Simulation summary

bare rutile TiO2(110), ordered monolayer of the carboxylic acid C7HF5O2 (R-COOH → RCOO* + H*, R = pentafluorophenyl, H* on a surface anion), 2.09 molecules per nm², 2 per cell / rev-vdW-DF2 (remark: sensitive to the slab's thickness) / average number of bonds between adsorbate and surface, Nb 2 per molecule / mean bond length between adsorbate O and surface Ti 2.07 Å
pristine (110) facet of Ta, ordered monolayer of the thiol C12H10S (R-SH → RS* + ½ H2, R = biphenyl-4-yl), molecules packed at 4.35 per nm², 2 to a cell / rev-vdW-DF2 / average number of bonds between adsorbate and surface, Nb 4 per molecule / mean bond length between adsorbate S and surface Ta 2.65 Å
clean rutile GeO2 (110) surface, ordered monolayer of the phosphonic acid C6H7O3P (R-PO(OH)2 → RPO3H* + H*, R = phenyl, H* on a surface anion), molecules packed at 3.74 per nm², 2 to a cell / rev-vdW-DF2 (remark: sensitive to the slab's thickness; a proton has passed between the heads, so the equation gives their average form) / average number of bonds between adsorbate and surface, Nb 1.5 per molecule / mean bond length between adsorbate O and surface Ge 1.95 Å